silicon (100) surface in the 2×1 reconstruction with one iodine atom at each end of every dimer, etch step (*Si)2(*SiI)SiI + HF(g) → (*Si)2(*SiI)SiF + HI(g) (HF replacing I), cell area 1.18 nm² by r²SCAN+rVV10 (remark: includes the strain of a crowded layer) => Δμz per cell (TS − initial surface, z pointing out of the surface) 0.01 e Å, Hirshfeld charge of the reacting Si in the TS 0.12 e, Hirshfeld charge of the reacting I in the TS -0.05 e, Hirshfeld charge of the reacting F in the TS -0.12 e, Hirshfeld charge of the reacting H in the TS 0.06 e, shift in the out-of-plane dipole per cell relative to the pre-step surface (positive toward vacuum, after reaction and loss of any volatile product) -0.05 e Å